perovskite SrTiO₃ with 1 Sr replaced by Na and 1 Ti by Ta in a supercell of 8 formula units, single SQS, relaxed to zero stress; DFT (LDA) (remark: not checked against measurements); formation energy relative to 0.875 perovskite SrTiO₃ + 0.125 perovskite NaTaO₃ 38.8 meV per formula unit